Task: estimate the DFT-r2SCAN result for the (11-20) surface of Nb2CoCuSn2 (space group P3m1) (8.7 Å film).
Answer: work function 4.5 eV

Task: estimate the DFT-r2SCAN result for a (110) film of Au5Ag (about 8 Å thick ({210} on the underlying cubic axes), with Ni for the outermost Au) (remark: doubtful).
Answer: work function 4.4 eV

Q: What does DFT-PBE give for a slab cut parallel to the (001) plane of manganese aluminum germanide (with a thickness of about 12 Å)?
A: The work function is 4.6 eV.

Task: estimate the optB88-vdW result for the (100) Ag2Cd surface (space group Immm) (d_slab = 9.1 Å).
Answer: work function 4.1 eV

Task: estimate the DFT-PBEsol result for the (010) surface of CsCrCl3 (space group C2/m) (14.2 Å film) (remark: not the ground state).
Answer: work function 3.6 eV

Task: estimate the r²SCAN+rVV10 result for a sheet of GeSb2Se4 (space group R3m) (2 layers) (remark: doubtful).
Answer: work function 5.8 eV

Task: estimate the DFT-PBEsol result for the (100) surface of IrPd2NiGe2 (space group P4/nmm) (3.7 Å film).
Answer: work function 5.0 eV

Task: estimate the rev-vdW-DF2 result for a slab cut parallel to the (11-20) plane of nickel monoaluminide (around 8 Å thick, {110} surface in the parent cubic setting).
Answer: work function 4.5 eV

Q: What does DFT (LDA) give for a sheet of B2CTe (space group R3m) (1 layer) (remark: doubtful)?
A: The work function is 3.1 eV.

Measurements on PtSi (Pnma) find a work function of 4.97 eV.
Task: estimate the DFT-PBEsol result for the (100) orthorhombic platinum monosilicide surface (d_slab = 5.6 Å).
Answer: work function 5.2 eV

Task: estimate the r²SCAN+rVV10 result for the (11-20) ordered W0.5Mo0.5N surface (space group P3m1) (d_slab = 8.7 Å).
Answer: work function 4.2 eV

Task: estimate the DFT-PBEsol result for a Sn substitutional (SnP) in a sheet of elemental phosphorus (sublattice concentration 1/32) (remark: doubtful).
Answer: work function 5.7 eV